Computed values

At the PBE+D3(BJ) level, ReS2Se2W (space group P-6m2, No. 187) (at 4 GPa) shows a net moment of 0.08 μB per atom.
At the DFT (PBEsol) level, HfMnO6Ti2 (space group R3, No. 146) (remark: doubtful) shows a net moment of 0.30 μB per atom.
According to r2SCAN meta-GGA, Bi2FeO6Sc (space group R3, No. 146) has a net moment of 0.50 μB per atom.
According to DFT (PBE), a sheet of MnBiScTe4 has a net moment of 0.71 μB per atom.
At the DFT (PBEsol) level, Hf2Se6V (space group P-3m1, No. 164) shows a net moment of 0.12 μB per atom.
At the DFT (PBE) level, CoIr (space group R-3m, No. 166) (lattice fixed to that of CoFe) (remark: doubtful) shows a net moment of 0.39 μB per atom.
According to HSE03, CrAsO4 (space group I-4) has a net moment of 0.50 μB per atom.
At the r2SCAN meta-GGA level, Ni2ReSn (space group Fm-3m, No. 225) shows a net moment of 0.49 μB per atom.